crystal; space group; system; method; remark; result
Ag2AuZr; Pmm2; -; r2SCAN; -; "density of states within about 0.2 eV of the Fermi level 0.571 states/eV per atom; mean Fermi velocity 4.822 10⁵ m/s; Drude plasma energy (mean over directions) 4.870 eV; resistivity times mean free path, ρλ (mean over directions) 11.69 10⁻¹⁶ Ω m²"
In3ZnBa; I-4m2; -; LDA; -; density of states within about 0.2 eV of the Fermi level 0.325 states/eV per atom
AlZn3Sr; I4mm; -; HSE06; -; density of states within about 0.2 eV of the Fermi level 0.391 states/eV per atom
Ag5Au; P4/mmm; -; HSE06; -; density of states within about 0.2 eV of the Fermi level 0.222 states/eV per atom
Cd4HgO5; I4/m; -; BLYP; -; density of states within about 0.2 eV of the Fermi level 0.159 states/eV per atom
AlNiP; F-43m; -; r2SCAN; -; "density of states within about 0.2 eV of the Fermi level 0.148 states/eV per atom; shear modulus (Hill average) 54.17 GPa; Young's modulus (Hill average) 145.0 GPa; elastic constant C11 185.8 GPa; elastic constant C12 131.7 GPa; elastic constant C44 86.03 GPa"
CuGeAs2; I-42d; -; PBEsol; -; "density of states within about 0.2 eV of the Fermi level 0.480 states/eV per atom; shear modulus (Hill average) 16.40 GPa; Young's modulus (Hill average) 45.93 GPa; elastic constant C11 87.49 GPa; elastic constant C12 77.03 GPa; elastic constant C13 66.35 GPa"
ZrSc3Sb2; P-4m2; -; PBEsol; -; "density of states within about 0.2 eV of the Fermi level 0.864 states/eV per atom; shear modulus (Hill average) 40.92 GPa; Young's modulus (Hill average) 105.9 GPa; elastic constant C11 119.9 GPa; elastic constant C12 64.75 GPa; elastic constant C13 58.36 GPa"
V2CSb; P63/mmc; -; PBEsol; -; "density of states within about 0.2 eV of the Fermi level 1.015 states/eV per atom; shear modulus (Hill average) 58.25 GPa; Young's modulus (Hill average) 156.3 GPa; elastic constant C11 251.3 GPa; elastic constant C12 135.2 GPa; elastic constant C13 112.5 GPa"
Al3Cu2La; P6/mmm; -; PBEsol; -; "density of states within about 0.2 eV of the Fermi level 0.313 states/eV per atom; shear modulus (Hill average) 59.97 GPa; Young's modulus (Hill average) 149.7 GPa; elastic constant C11 160.4 GPa; elastic constant C12 62.36 GPa; elastic constant C13 66.56 GPa"
SnCu2Ti; I4/mmm; on the lattice of TiPd2Sn; WC; -; "density of states within about 0.2 eV of the Fermi level 0.827 states/eV per atom; mean Fermi velocity 3.178 10⁵ m/s"
PbAl4; I4/m; -; TPSS; -; density of states within about 0.2 eV of the Fermi level 0.437 states/eV per atom
Sn2CuAu2Ni; Immm; -; HSE06; -; density of states within about 0.2 eV of the Fermi level 0.316 states/eV per atom
Ta4Si3Ge; C2/m; -; HSE06; -; density of states within about 0.2 eV of the Fermi level 0.286 states/eV per atom
Heusler MnCo2Sb; Fm-3m; -; r²SCAN+rVV10; -; "density of states within about 0.2 eV of the Fermi level 0.193 states/eV per atom; mean Fermi velocity 8.288 10⁵ m/s; spin polarisation near the Fermi level 99.90 %; largest spin moment on one atom 3.652 μB"
GeSe; Cmcm; -; vdW-DF-C09; -; density of states within about 0.2 eV of the Fermi level 0.120 states/eV per atom
CuNiGaAl; P4mm; on the lattice of PdNiGaAl; r2SCAN; -; "density of states within about 0.2 eV of the Fermi level 0.231 states/eV per atom; mean Fermi velocity 8.886 10⁵ m/s; Drude plasma energy (mean over directions) 6.691 eV; Drude plasma energy (in the basal plane) 7.020 eV; Drude plasma energy (along c) 5.979 eV; resistivity times mean free path, ρλ (mean over directions) 10.97 10⁻¹⁶ Ω m²"
Cr3Si-type RhNb3; -; -; LDA; -; density of states within about 0.2 eV of the Fermi level 0.805 states/eV per atom
SnNiSc; P63mc; -; HSE06; -; density of states within about 0.2 eV of the Fermi level 0.730 states/eV per atom
Ta3MoGa2C2; P3m1; -; rev-vdW-DF2; -; density of states within about 0.2 eV of the Fermi level 0.440 states/eV per atom
InPdHf2; P4/mmm; -; rSCAN; -; "density of states within about 0.2 eV of the Fermi level 0.724 states/eV per atom; mean Fermi velocity 4.028 10⁵ m/s"
MoV; Imma; on the lattice of NbMo; PBEsol; -; "density of states within about 0.2 eV of the Fermi level 0.923 states/eV per atom; mean Fermi velocity 3.989 10⁵ m/s; Drude plasma energy (mean over directions) 5.576 eV; resistivity times mean free path, ρλ (mean over directions) 8.337 10⁻¹⁶ Ω m²"
Zn2LaCu; F-43m; -; PBEsol; -; "density of states within about 0.2 eV of the Fermi level 0.405 states/eV per atom; mean Fermi velocity 4.863 10⁵ m/s; elastic constant C11 108.9 GPa; elastic constant C12 59.18 GPa; elastic constant C44 -8.01 GPa"
Ru3Mo2Ti; P4/mmm; on the lattice of TiTa2Ru3; HSEsol; -; density of states within about 0.2 eV of the Fermi level 0.885 states/eV per atom
AgCoTe4; P2/m; -; HISS; -; density of states within about 0.2 eV of the Fermi level 0.252 states/eV per atom
W4Ta; R-3m; -; PBEsol; -; density of states within about 0.2 eV of the Fermi level 0.386 states/eV per atom
Pd2SrP2; I4/mmm; -; HSE06; -; density of states within about 0.2 eV of the Fermi level 0.304 states/eV per atom
GaCdF6; R-3; -; HSE06; -; density of states within about 0.2 eV of the Fermi level 0.937 states/eV per atom
Re3Si4; I4/mmm; -; HISS+SOC; -; density of states within about 0.2 eV of the Fermi level 0.290 states/eV per atom
Rb2NaZnF6; Fm-3m; -; HSE06; doubtful: the average over energy may be far from the value at the Fermi level itself, and can even change the other way; density of states within about 0.2 eV of the Fermi level 0.660 states/eV per atom
CuAl2-type CuIn2; I4/mcm; +1.5% shear strain between [001] and [100]; PBEsol; -; "density of states within about 0.2 eV of the Fermi level 0.377 states/eV per atom; energy relative to the unstrained cell 0.223 meV/atom; shear stress 0.310 GPa"
epsilon-Ti2N; -; -; r2SCAN; -; "density of states within about 0.2 eV of the Fermi level 0.453 states/eV per atom; Drude plasma energy (mean over directions) 3.913 eV; Drude plasma energy (in the basal plane) 3.086 eV; Drude plasma energy (along c) 5.184 eV; resistivity times mean free path, ρλ (mean over directions) 13.05 10⁻¹⁶ Ω m²; resistivity times mean free path, ρλ (in the basal plane) 21.13 10⁻¹⁶ Ω m²"